{"compound": "Au5Zn4Ge", "space_group": "P4/mmm", "system": "(101) surface, 6.3 Å film", "method": "HSE12s", "vacuum work function [eV]": 4.56}
{"compound": "vanadium telluride V3Te2", "space_group": "I4/mmm", "system": "free-standing 2D crystal, number of layers: 3", "method": "HISS+SOC", "density of electronic states g(E) within roughly 0.2 eV on either side of the Fermi level [states/eV per atom]": 0.385}